HSE06 hybrid DFT gives As substituting for Se (site 2 of 5) in Nb2Mo2S3Se5 [No. 156] (1 in 15) an average DOS within approximately ±0.4 eV of the Fermi level of 0.476 states/eV per atom.
r2SCAN meta-GGA predicts that P substituting for Se in SrSe2 [No. 15] (1 in 16) has a total spin moment per cell of 1 μ_B and a maximum site-projected spin moment of 0.310 μ_B.